DFT results

Formula & Symmetry & Case & Theory & Volume [Å3/atom] \\
\hline
orthorhombic In$_{3}$Al$_{2}$Sb$_{2}$As$_{3}$ & Imm2, orthorhombic & +2% isotropic strain within the (010) plane & DFT (PBEsol) & 29.1 \\